DFT results

formula & symmetry & method & B$_0$ [GPa] \\
\hline
La$_6$In$_2$CN & Fm$\bar{3}$m & r²SCAN & 64 \\